Computed values

K2 O6 Pd1 Rh2 in #12 / r²SCAN / effective mass of electrons at an angle of 8° to the normal of the (100) plane 2.9 mₑ / electron m* (∥ b) 3.5 mₑ / electron effective mass at 8° from the c axis 7.5 mₑ
Bi1 La3 O7 in #63 / r²SCAN / effective mass of electrons along the crystallographic a axis 0.53 mₑ / electron m* (∥ b) 0.91 mₑ / electron effective mass along the c axis 1.1 mₑ
GaSI in Pca21 / r²SCAN+rVV10 / electron effective mass along the c axis 0.37 mₑ / electron m* (∥ b) 0.59 mₑ / effective mass of electrons along the crystallographic a axis 0.76 mₑ
Ca1 S4 Sn2 in #40 / r²SCAN+rVV10 / electron m* (∥ b) 0.31 mₑ / electron effective mass along the c axis 0.69 mₑ / effective mass of electrons along the crystallographic a axis 0.74 mₑ